crystal, space group, case, theory, direction-averaged hole mass m_h (harmonic mean) [mₑ]
HfGe2SiO8, "Cmm2, #35", -, DFT (LDA), 1.520
Mg2TiGeO6, R3, +0.8% uniaxial strain along [0001], DFT (LDA), 1.484